Computed values

1. AuGeP (C2), at 300 K: r2SCAN lattice thermal conductivity (κ$_{l}$) along [100] 21 W/(m K), lattice thermal conductivity along [010] 30 W/(m K), LTC along the c-axis 32 W/(m K)
2. Cs2Cr2USe6 (C2/m, no. 12), temp. 600 K: r²SCAN+rVV10 lattice thermal conductivity (κ$_{l}$) along [100] 0.90 W/(m K), lattice thermal conductivity along [010] 0.83 W/(m K), LTC along the c-axis 0.46 W/(m K)
3. GdNbO4 (P2/c), at 300 K: r2SCAN lattice thermal conductivity (k$_{L}$) 6.5 W/(m K), isotopically pure lattice thermal conductivity 6.5 W/(m K), lattice thermal conductivity of a polycrystal with 100 nm grains 4.5 W/(m K), lattice thermal diffusivity 2.6 mm²/s, volumetric heat capacity at constant volume 2.53 MJ/(m³ K), heat-capacity-weighted anharmonic phonon linewidth as a percentage of frequency 2.1
4. K6MnSe4 (P63mc), at 300 K: r²SCAN+rVV10 lattice thermal conductivity (κ$_{l}$) along [100] 0.96 W/(m K), lattice thermal conductivity along [010] 0.96 W/(m K), LTC along the c-axis 1.0 W/(m K)
5. tetragonal LaMnSbO (P4/nmm), T = 300 K: r2SCAN lattice thermal conductivity (κ$_{l}$) along [100] 7.7 W/(m K), lattice thermal conductivity along [010] 7.7 W/(m K), LTC along the c-axis 3.6 W/(m K)
6. As2Te5 (C2/m), at 600 K: r²SCAN+rVV10 (remark: metallic, and in good metals electrons carry most of the heat; the lattice part leaves out scattering by electrons, so may be too high) lattice thermal conductivity (κ$_{l}$) along [100] 0.41 W/(m K), lattice thermal conductivity along [010] 1.4 W/(m K), LTC along the c-axis 0.40 W/(m K)
7. C2H6N4O4PRb (Fdd2), at 300 K: r²SCAN+rVV10 lattice thermal conductivity (κ$_{l}$) along [100] 1.2 W/(m K), lattice thermal conductivity along [010] 1.1 W/(m K), LTC along the c-axis 0.89 W/(m K)
8. rocksalt strontium sulfide, T = 600 K: r²SCAN+rVV10 lattice thermal conductivity (k$_{L}$) 6.3 W/(m K), isotopically pure lattice thermal conductivity 6.3 W/(m K), lattice thermal conductivity of a polycrystal with 100 nm grains 3.8 W/(m K), lattice thermal diffusivity 4.2 mm²/s, volumetric heat capacity at constant volume 1.50 MJ/(m³ K), heat-capacity-weighted anharmonic phonon linewidth as a percentage of frequency 2.5